amorphous-phase AlOF, ligand transfer F* + AlCl3 → Cl* + AlFCl2, which hands Cl to a top Al atom (originally bonded to 4 F and 2 O), surface area of 1.39 nm² per cell
functional: HSE06-D3(BJ)//r2SCAN+rVV10
remark: not checked against measurements; one site of one small amorphous model; the starting site has a lower form
energy of the most strongly bound state found relative to the separated reactants: -2.34 eV
E(separated products) − E(most strongly bound state found): 2.38 eV

ZnF2 surface with (110) orientation, ligand transfer F* + NbCl5 → Cl* + NbFCl4, which hands Cl to a top Zn atom (originally bonded to 5 F), surface area of 1.65 nm² per cell
functional: r2SCAN+rVV10
remark: not checked against measurements
energy of the most strongly bound state found relative to the separated reactants: -2.00 eV

fivefold site of GaF3(01-12), ligand transfer F* + BCl3 → Cl* + BFCl2, which hands Cl to a top Ga atom (originally bonded to 5 F), surface area of 2.01 nm² per cell
functional: r2SCAN+rVV10
remark: not checked against measurements
energy of the most strongly bound state found relative to the separated reactants: -2.08 eV

HfF4(100), ligand transfer F* + AlCl(CH3)2 → Cl* + AlF(CH3)2, which hands Cl to a top Hf atom (originally bonded to 6 F), 1.52 nm² cell
functional: rev-vdW-DF2//r2SCAN+rVV10
remark: not checked against measurements
energy of the most strongly bound state found relative to the separated reactants: -1.59 eV
E(separated products) − E(most strongly bound state found): 1.60 eV

α-AlF3(11-20), ligand transfer F* + Al(CH3)3 → CH3* + AlF(CH3)2, which hands CH3 to a top Al atom (originally bonded to 5 F), 1.39 nm² cell
functional: r2SCAN+rVV10
remark: not checked against measurements
energy of the most strongly bound state found relative to the separated reactants: -2.79 eV
E(separated products) − E(most strongly bound state found): 2.49 eV

fluorinated α-Al2O3 (0001) surface with an F coverage of 10.2 nm⁻², ligand transfer F* + SiCl3(CH3) → Cl* + SiFCl2(CH3), which hands Cl to a top Al atom (originally bonded to 2 O and 2 F), surface area of 1.37 nm² per cell
functional: ωB97M-V//r2SCAN+rVV10
remark: not checked against measurements; the starting site has a lower form
energy of the most strongly bound state found relative to the separated reactants: -1.10 eV
E(separated products) − E(most strongly bound state found): 0.77 eV